First-principles data

A Co_{Si} center in 4H-carborundum (4H polytype, hexagonal (h) Si site, charge -2, 3 unpaired electrons, no free-carrier scattering, 1e20 defects/cm³, 300 K, relaxation-time approximation) was studied in HSE06 (partly with r2SCAN force constants) + T-matrix and Boltzmann transport (remark: the same calculation in r2SCAN missed its lab check on dopants that give free carriers; the defect's scattering is probably a little low; leaves out scattering by the defect's spin or reorientation; from a small supercell, whose images affect the defect strongly), where its phonon frequency (below which 50% of the heat is carried) equals 2.6 THz and its phonon mean free path (below which 50% of the heat is carried) equals 1700 nm.